An O atom (neighbours Zn at 1.93 Å (which has 4 O), Zn at 1.93 Å (4 O), Zn at 1.94 Å (3 O); 2.42 Å from the defect) at interstitial H (charge 0; as H on metal; nearest metals Zn at 1.8 Å, Zn at 1.8 Å, Ga at 3.1 Å, In at 3.1 Å and Zn at 3.2 Å) in amorphous indium gallium zinc oxide with an atomic ratio of In:Ga:Zn = 1:1:4 was studied in LAK on r2SCAN geometries (remark: a learned potential made the glass; the structure isn't a minimum in HSE06; this form is never the stable one in HSE06), where its local s spin magnetization inside the PAW sphere equals 0.006 electrons and its n<sub>p</sub>↑ − n<sub>p</sub>↓ within the atomic PAW sphere equals 0.153 electrons.

Within r²SCAN, a Zn atom (neighbours O at 1.89, 1.94, 2.11 and 2.13 Å; nearest metal Ga at 2.73 Å; 3.78 Å from the defect) at an O vacancy (charge +2; the missing O was bonded to 2 Ga and 1 Zn; nearest metals Ga at 1.9 Å, Zn at 1.9 Å, Ga at 2.0 Å, Zn at 3.2 Å and Zn at 3.3 Å) in amorphous InGaZnO4 (cooled at 3 K/ps) (remark: such values missed their lab check; a learned potential made the glass) is found to have a ⁶⁷Zn quadrupolar coupling constant C_Q of -26.8 MHz and a quadrupolar asymmetry parameter η<sub>Q</sub> of 0.78.

Within r2SCAN-D4//ωB97X-D3(BJ), gaseous MoCl2Br3⁺ (singlet, cation of: tribromodichloromolybdenum) (remark: a ground state's spin is unsure) is found to have a triplet energy relative to the singlet (without ZPE) of 0.53 eV.

SiPh(OMe)3 adsorbed on α-cristobalite SiO2(101) with 2.4 OSiMe3 and 2.4 OH per nm² (molecular adsorbate, areal density 0.61 nm⁻²) was studied in HSE06-D3//r2SCAN+rVV10 (remark: not checked against measurements; one of several forms of this termination), where its ΔE<sub>ads</sub> (negative means binding) equals -0.87 eV.

Within optB88-vdW//rev-vdW-DF2, loss of one H atom from adsorbed CH<sub>2</sub>CH to the surface, forming CH<sub>2</sub>C* and H*, on Si-terminated Mo<sub>5</sub>Si<sub>3</sub>(110) (remark: the same calculation in rev-vdW-DF2 missed its lab check; the barrier may be too low, as DFT didn't follow the whole path) is found to have a transition-state energy relative to the adsorbed reactant of 0.84 eV.

a parallel bilayer of MoS2 midway between AbA BcB and AbA CaC stacking (sites lettered from the bottom, anions in capitals) was studied in optB86b-vdW (remark: not checked against measurements; sensitive to the choice of valence shells), where its relative energy with respect to AbA BcB stacking equals 15.43 meV per unit cell and its interlayer distance between facing atomic planes equals 3.153 Å.

the Al(C<sub>2</sub>H<sub>5</sub>)Cl adsorbate on the Al/Ni-terminated NiAl(110) facet was studied in rev-vdW-DF2, where its intra-adsorbate Al–Cl bond length equals 2.28 Å.

the gas-phase dissociation SnMeBr3⁺ → SnBr3⁺ + CH3 was studied in ωB97M-V//ωB97X-D3(BJ) (remark: not checked against measurements), where its 0 K dissociation energy equals 1.21 eV.

Within transition-state theory on PBE0-D3(BJ), the gas-phase reaction MoCpMe(CO)3 + H2 → MoHMe(CO)3 + CpH (remark: not checked against measurements; the saddle lies below the separated products; oxidative addition wasn't searched) is found to have a log10(k<sub>obs</sub>/s⁻¹) under pseudo-first-order conditions, 100 Pa co-reactant, 200 °C of -20.9, a log10(k<sub>obs</sub>/s⁻¹) under pseudo-first-order conditions, 100 Pa co-reactant, 300 °C of -16.5 and a log10(k<sub>obs</sub>/s⁻¹) under pseudo-first-order conditions, 100 Pa co-reactant, 400 °C of -13.3.

The etch step HCl(g) → Cl (on 1 Al) + H (on 1 O) (HCl splitting its H-Cl bond, starting over Al and O) on amorphous Al2O3 with 7.2 F per nm² (1.11 nm² cell) was studied in r2SCAN+rVV10 (remark: one patch of a glass that a learned potential made; the surface is metastable, as it has a lower form; charges from the smooth valence density), where its Bader charge of the reacting O atom at the transition state equals -1.57 e, its Bader charge of the reacting Al atom at the transition state equals 2.52 e, its Bader charge of the reacting Cl atom at the transition state equals -0.55 e and its Bader charge of the reacting H atom at the transition state equals 0.48 e.

The reaction Si-H* + WF6 → Si-WF5* + HF (ligand exchange on a hydrogen-ended surface) on Si<sub>0.5</sub>Ge<sub>0.5</sub> (100) (2x1, H termination, 1 H/dimer atom) (surface supercell of 1.22 nm²) was studied in r2SCAN+rVV10 (remark: not checked against measurements; one random arrangement of the alloy), where its adsorption energy prior to reaction, negative for binding equals -0.35 eV, its reaction energy from separated reactants to separated products equals 1.02 eV, its ΔE<sub>rxn</sub> from the separated reactants to the adsorbed products, prior to desorption equals 0.80 eV and its E<sub>des</sub> of the gaseous product equals 0.22 eV.

a free-standing (111) slab of nonpolar orthorhombic (Pbcn) ZrO<sub>2</sub> with 4 cation layers (Miller indices referred to a 5.0 × 5.6 × 5.2 Å cell, clean surface) was studied in one-shot HSE06 on r2SCAN+rVV10 orbitals and geometries (remark: not checked against measurements), where its bulk energy of the parent phase with respect to monoclinic P21/c bulk equals 108.6 meV per cation.

the gas-phase reaction [ZnH(OtBu)]2 → 2 ZnH(OtBu) was studied in ωB97M-V//PBE0-D3(BJ) (remark: not checked against measurements), where its enthalpy change of dissociation at 298 K equals 170.4 kJ/mol, its Gibbs free energy of reaction at 298 K and 1 bar equals 115 kJ/mol, its Gibbs free energy of reaction at 500 K and 1 bar equals 76 kJ/mol and its Gibbs free energy of reaction at 700 K and 1 bar equals 37 kJ/mol.

Within HSE06, Ir incorporated on the Ta sublattice (Ir<sub>Ta</sub>) in B-tantalum pentoxide (μ<sub>i</sub> = μ<sub>i</sub>(pure element) for every species) (remark: a hybrid suits this metal reservoir poorly; not checked against measurements) is found to have a formation energy (E<sub>F</sub> = E<sub>g</sub>/2) of 8.87 eV, an equilibrium charge state for a mid-gap Fermi level of -1 e, an energy of formation for net charge +4 with the electron chemical potential at the VBM of 5.94 eV, an energy of formation for net charge +3 with the electron chemical potential at the VBM of 6.14 eV, an energy of formation for net charge +2 with the electron chemical potential at the VBM of 6.65 eV and an energy of formation for net charge +1 with the electron chemical potential at the VBM of 7.37 eV.

ZnO (space group P63mc) doped with 2.6×10²¹ cm⁻³ B (6.25% of the Zn sublattice) (non-SOC calculation, ordered array of neutral impurities, host at its undoped r2SCAN lattice constants) was studied in LAK on r2SCAN geometries (remark: the same calculation in HSE06 missed its lab check), where its free-carrier optical mass for light polarised along c (rigid-band host, equal electron concentration) equals 0.567 m₀ and its in-plane (⊥ c) electron optical mass for the rigid-band host at equal carrier concentration equals 0.586 m₀.

Within PBE0-D3(BJ)//ωB97X-D3(BJ), the gas-phase reaction SiCl3(CH2CH2CH3) + Si(NH2)4 → Si(NH2)3(NHSiCl2(CH2CH2CH3)) + HCl (second reactant: a molecular model of an amino group; surface modeled: silicon nitride) (remark: not checked against measurements) is found to have an enthalpy change of the reaction at 298 K of 5.2 kJ/mol.

A metal with a share of the trapped electrons at an O vacancy (charge 0) in amorphous indium gallium zinc oxide with an atomic ratio of In:Ga:Zn = 1:4:1 was studied in r2SCAN ΔSCF (remark: not checked against measurements; a learned potential made the glass; some sites include a lasting rearrangement of the glass), where its Ga 2p binding energy minus its mean value in the defect-free film (averaged over 13 Ga sites) equals -0.27 eV, its minimum Ga 2p core-level shift (CLS) across 13 Ga sites, referenced to the mean Ga binding energy in the defect-free film equals -0.94 eV, its highest Ga 2p core-level shift among 13 Ga sites, relative to the mean Ga 2p binding energy of the defect-free film equals 0.14 eV, its Ga 2p ΔBE spread (1σ over the 13 selected sites that are Ga) equals 0.26 eV, its mean Ga 2p core-level binding-energy shift over the 9 sites bonded to 3 O (relative to the Ga mean in the defect-free film) equals -0.26 eV and its mean Ga 2p core-level binding-energy shift over the 4 sites bonded to 4 O (relative to the Ga mean in the defect-free film) equals -0.31 eV.

Within r2SCAN+rVV10, tetrakis(ethylmethylamido)hafnium adsorbed on a full inhibitor layer of butylphosphonic acid (bound by BuPO3H2 → PC4H10O3* + ½ H2; 5.7 per nm²), less one molecule per cell, on clean Ru(0001) surface (supercell area of 1.57 nm²) (remark: not checked against measurements; the reference layer relaxed to a lower form) is found to have an adsorption energy of the intact molecule, negative when bound of -0.69 eV.

Within transition-state theory on optB88-vdW//r2SCAN+rVV10, the reaction SiMe(NMe2)3 → SiMe(NMe2)2* + NMe2* (SiMe(NMe2)3 = tris(dimethylamino)(methyl)silane) on clean W(110) surface (1.13 nm² supercell, gas pressure 10 Pa) (remark: r2SCAN+rVV10 missed its lab check on sticking probabilities) is found to have a log₁₀ of the net reaction rate per surface site (s⁻¹) at 150 °C, side reactions ignored of 4.3, a log₁₀ of the net reaction rate per surface site (s⁻¹) at 250 °C, side reactions ignored of 4.2, a log₁₀ of the net reaction rate per surface site (s⁻¹) at 350 °C, side reactions ignored of 4.2 and a log₁₀ of the net reaction rate per surface site (s⁻¹) at 450 °C, side reactions ignored of 4.0.

the reaction Ir(C2H4)2(Cp)* + H* → Ir(C2H4)2* + CpH* on Ir(111) was studied in harmonic transition-state theory on optB88-vdW//rev-vdW-DF2 (remark: the same calculation in rev-vdW-DF2 missed its lab check on barriers; the path may rise further; only an estimate, as no saddle converged), where its log10 of the forward rate constant in site⁻¹ s⁻¹ at 200 °C and unit coverages equals 0.4, its log10 of the forward rate constant in site⁻¹ s⁻¹ at 300 °C and unit coverages equals 2.6, its log10 of the forward rate constant in site⁻¹ s⁻¹ at 400 °C and unit coverages equals 4.2 and its log10 of the site-normalized backward rate constant in s⁻¹ at unit coverages, 300 °C equals -16.6.

dissociative electron ionisation of an isolated ZrOCl molecule giving neutral ZrCl, O⁺ and 2 outgoing electrons was studied in B2GP-PLYP-D3(BJ)//ωB97X-D3(BJ) (remark: not checked against measurements; a ground state's spin is unsure), where its thermochemical threshold E<sub>th</sub>(0 K) equals 21.72 eV.

Within r2SCAN ΔSCF on r2SCAN+rVV10 geometries, a Mo atom (in Cl3Mo; bonded to 3 Cl, and to 4 Si and 3 Co of the surface) of reacted MoCl5 (split into Cl3Mo (on Co and Si), Cl (on Co and Si) and Cl (on Si)) on clean CoSi<sub>2</sub>(111) surface with Si–Co–Si trilayer termination (surface coverage 0.91 nm⁻²) (remark: not checked against measurements; other products may be lower; less sure for a transition metal in a compound) is found to have a Mo 3d5/2 core-level shift vs. Mo bonded to 6 C in gaseous molybdenum hexacarbonyl (adsorbate-free surface work function added) of -2.02 eV, an initial-state part of the Mo 3d5/2 shift (relative to Mo bonded to 6 C in gaseous hexacarbonylmolybdenum, after adding the adsorbate-free surface's work function) of 1.09 eV and a final-state (screening) part of the Mo 3d5/2 shift (relative to Mo bonded to 6 C in gaseous hexacarbonylmolybdenum, after adding the adsorbate-free surface's work function) of -3.11 eV.

HF-induced splitting of Sc(OH)<sub>2</sub>(H<sub>2</sub>O)-NHSc(OH)<sub>2</sub>(H<sub>2</sub>O) (ScN model cluster) at its Sc–N bond under aqueous conditions (explicit solvation by 3 further H2O, 1 mol dm⁻³ etchant, mechanism in which the metal first coordinates the new ligand) was studied in r2SCAN-D4/SMD//B3LYP-D4 (remark: this method missed its lab check; the change with temperature is unreliable; the metal has fewer neighbors than in many solids, so may react far more easily than its film; the metal may hold too few waters; ωB97M-V's barriers on metals are below measured ones; forms with a further bridge, which can be much lower, were left out), where its log10 k (Eyring, per bond, k in s⁻¹, 80 °C, 1 M etchant) equals 4.4.

Within ωB97X-D3(BJ), gaseous ReOCl2⁺ (triplet, cation of: dichlorooxorhenium) (remark: a ground state's spin is unsure) is found to have a net Hirshfeld charge on the Re atom of 0.89 e, a net Hirshfeld charge on the O atom of -0.09 e, a partial charge per Cl atom (Hirshfeld) of 0.10 e, a Hirshfeld spin density on Re of 1.74, a Hirshfeld spin density on O of -0.08 and a Hirshfeld spin on each Cl of 0.17.

An H atom (of a hydroxyl; nearest O at 0.992 and 1.74 Å; its O has Ga at 1.95 Å (which has 4 O), Zn at 2.08 Å (4 O), Zn at 2.10 Å (5 O)) at interstitial H (charge -1; as a hydroxyl; nearest metals Ga at 2.3 Å, Ga at 2.4 Å, Zn at 2.6 Å, Zn at 2.6 Å and Zn at 2.6 Å) in amorphous In-Ga-Zn oxide (In:Ga:Zn = 2:1:1) was studied in LAK on r2SCAN geometries (remark: such values missed their lab check, which had only other elements; a learned potential made the glass; it may ionize in a larger cell; metals trap two of the electrons, and in HSE06 such forms are almost never as stable as charge +1), where its ²H quadrupole coupling constant C_Q equals 0.207 MHz and its quadrupolar asymmetry parameter η<sub>Q</sub> equals 0.09.

hydrolysis of the B-O bond in B(OH)<sub>2</sub>-OSi(OH)<sub>3</sub> (a borosilicate glass cluster model) by water in aqueous solution (in neat water with 3 additional explicit waters, associative route) was studied in ωB97M-V/SMD//B3LYP-D4 (remark: this method missed its lab check), where its complexation free energy at 25 °C (reactant complex minus separated reactants) equals 7.8 kJ/mol, its Gibbs free energy of the first transition state (B-O bond formation) relative to the separated reactants at 25 °C equals 38.0 kJ/mol, its ΔG of the first intermediate (adduct) vs. separated reactants at 25 °C equals 32.1 kJ/mol, its Gibbs energy ΔG of transition state 2 (transfer of hydrogen) relative to the infinitely separated reactants at 25 °C equals 46.8 kJ/mol, its ΔG(IM2) relative to isolated reactants (adduct, T = 25 °C) equals 45.3 kJ/mol and its Gibbs free energy change from the isolated reactants to the third transition state (coupled B-O cleavage and H transfer) at 25 °C equals 55.4 kJ/mol.

The reaction MoO2Cl2 → MoO2Cl* + Cl* at a full inhibitor layer of hexanethiol (bound by HexSH → C6H13* + S* + ½ H2; 2.6 per nm²) on bare Mo(110) (1.54 nm² cell) was studied in optB88-vdW//r2SCAN+rVV10 (remark: not checked against measurements; a higher saddle may lie on the way; from a constrained structure, not a true saddle; the inhibitors move aside, over an unknown barrier), where its ΔE‡ relative to the separated reactants equals -2.02 eV and its reaction barrier from the adsorbed state equals 0.26 eV.

Within HSE06, B adatom on a freestanding 2H-WS<sub>2</sub> monolayer (remark: the same atoms are lower as another defect; not checked against measurements) is found to have a neutral formation energy referenced to α-B of 4.26 eV.

Within r2SCAN+rVV10//rev-vdW-DF2, the conversion of NH<sub>3</sub>* + F* to NH<sub>2</sub>* + HF* on the Si termination of C49-TiSi<sub>2</sub>(021) (cell axes a < c < b) (remark: the same calculation in rev-vdW-DF2 missed its lab check) is found to have an E<sub>TS</sub> − E<sub>IS</sub>, with the reactants adsorbed separately as the initial state of 1.00 eV.

A free-standing (100) slab, 2.32 nm thick, of copper (Cu) (No. 225) (thickness 13 ML, temperature 300 K, current direction [001]) was studied in r²SCAN (remark: not checked against measurements), where its ballistic conductance per unit width equals 31.4 G₀/nm, its ballistic Landauer conductance per cross-sectional area G/A equals 1.05 ×10¹⁵ S/m², its ratio of ballistic conductance per cross-sectional area to that of the bulk equals 0.946 and its fraction of bulk conductivity at the same constant scattering time equals 0.914.

one Co atom on a perfect, vacancy-free 1H-TaS<sub>2</sub> ML sheet (freestanding) was studied in r2SCAN+rVV10 on rev-vdW-DF2 geometries (remark: this method missed its lab check; noisy, as this method makes the sheet falsely magnetic), where its binding energy at the most stable site, relative to the free atom (positive = bound) equals 3.80 eV and its E<sub>TS</sub> (through-sheet penetration, free atom = 0) equals -1.34 eV.

Within r2SCAN+rVV10, non-polar orthorhombic (Pbcn) HfO2 with Te on 3.12% of the cation sites (stress-free, one quasi-random Hf31TeO64 cell) is found to have a CN_eff(Te) of 5.9, a mean bond length at Te sites of 2.147 Å, a CN_eff(Hf) of 5.9, a mean bond length at Hf sites of 2.082 Å, a CN_eff(O) of 2.9 and a mean bond length at O sites of 2.084 Å.